| Formula | Symmetry | Theory | Remark | ΔH_mix relative to HfP2O6F2 (P-3m1) and HfP2O6Cl2 (P-3m1) [meV/atom] |
|---|---|---|---|---|
| HfP2O6ClF | P3m1, No. 156 | HSE06+D3 | doubtful: the cell and its end members may not have kept one structure | -7.709 |